Calculated properties

At the BSE on r2SCAN level, (NO)(SO2)(BF4) (P-1) (element: N) shows a depth of the N K edge's first peak under the conduction band by the Bethe-Salpeter equation of 8.6 eV and a linear dichroism of the N K edge of 26.08 Mb.